DFT results

| Crystal | Space group | Method | Result |
|---|---|---|---|
| intermetallic HfZr3Cu2 | P4/mmm | DFT (r2SCAN) | mean Bader atomic volume of hafnium 22.6 Å³; mean Bader atomic volume of zirconium 17.6 Å³; mean Bader atomic volume of copper 19.1 Å³ |
| Li2CaNiF6 (lithium calcium nickel fluoride) | R3 | r²SCAN+U | electric field gradient (EFG) Vzz at calcium nuclei 1.59 ×10²¹ V/m²; EFG asymmetry parameter η at the Ca site 0.00; size of the Ca NMR quadrupolar coupling CQ 1.57 MHz; highest nuclear quadrupole resonance frequency of calcium 0.336 MHz; electric field gradient (EFG) Vzz at nickel nuclei 0.067 ×10²¹ V/m²; EFG asymmetry parameter η at the Ni site 0.00 |
| Ba2Cu3O6 (barium copper oxide) | P2/m | DFT (r2SCAN) | Ba 5p electron count per atom (filled states) 5.9; occupied Ba 5p band center relative to the valence band maximum -11.91 eV; Cu 3d electron count per atom (filled states) 9.1; occupied Cu 3d band center relative to the valence band maximum -3.59 eV; O 2p electron count per atom (filled states) 5.1; occupied O 2p band center relative to the valence band maximum -3.46 eV |
| C15H11NO3S | P-1 | hybrid DFT (HSE06) | calculated minimum vertical gap between the valence and conduction bands 3.14 eV; calculated band gap in the presence of spin-orbit coupling 3.05 eV |